| formula | symmetry | case | method | net magnetic moment μ [Bohr magnetons per atom] |
|---|---|---|---|---|
| BiSbU | P4/nmm, #129 | +1.2% biaxial strain in the (001) plane | HSE06 | 0.0 |